{"compound": "NbSe4 (niobium selenide)", "space_group": "C2/c", "system": "Zr substituting for Nb (Zr_{Nb}), sublattice concentration 1/6", "method": "HISS", "remark": "doubtful: the cells may differ in a second way, such as a distortion that only some of them made, so their differences needn't come from the stated change", "density of states within about 0.4 eV of the Fermi level [states/eV per atom]": 0.073}
{"compound": "Ca4Ru4BC3", "space_group": "I4mm", "method": "SCAN", "remark": "doubtful: it includes the strain energy of another functional's geometry", "energy of mixing from CaRuB and CaRuC in the P4/nmm structure [meV/atom]": -7.848}
{"compound": "Pt7Ga2Sn", "space_group": "I4/mmm", "system": "(100) surface, 8.1 Å film", "method": "r2SCAN", "computed band gap [eV]": 0.00}
{"compound": "Ba-La-Rh compound Ba2LaRh", "space_group": "P4/nmm", "system": "(100) surface plane, 8.2 Å thick layer", "method": "vdW-DF-cx", "remark": "doubtful: it includes the strain energy of another functional's geometry", "surface energy [J/m²]": 0.91}